Computed values

We ran DSH on K2AcSbTe4 [P2/m] and found that its calculated VBM–CBM gap is 1.85 eV.
When TaS (tantalum monosulfide) [I4_1md] is calculated with HSE03, the calculated VBM–CBM gap is 0.00 eV.
We ran HSEsol on SnCl3 [C2/m] (at 2 GPa) (remark: doubtful: the cells may differ in a second way, such as a distortion that only some of them made, so their differences needn't come from the stated change) and found that its calculated VBM–CBM gap is 3.45 eV.
We ran HSE06 on Cu3As (tricopper arsenide) [Pm-3m] and found that its calculated VBM–CBM gap is 1.72 eV.